Ca₂IrZnC (#123), at 20 GPa by LDA -> average DOS within approximately ±0.2 eV of the Fermi level 0.430 states/eV per atom
Mg₂In₃ (#166) by WC -> average DOS within approximately ±0.2 eV of the Fermi level 0.367 states/eV per atom
Ag₂CdSiSe₃Te (#8) by r2SCAN-L -> me* 0.11 m_0
Pt₅AgSi (#123) by SG4 -> heat of formation -0.28 eV per atom
Y₅OSe₄ (#87) by PBEsol -> atomic volume 21.2 A^3/atom
ZrSe₂O₆ (#164), +1.5% biaxial strain in the (0001) plane by HSE06+D3 (remark: doubtful: it relaxed to a cell whose proportions differ from the given one's by over 8%) -> atomic volume 17.2 A^3/atom
CSe₂ (#194) by HSE06 (remark: doubtful: it includes the strain energy of another functional's geometry) -> heat of formation 1.83 eV per atom
TaNbCo₂ (#11) by SCAN+rVV10 -> average DOS within approximately ±0.2 eV of the Fermi level 0.495 states/eV per atom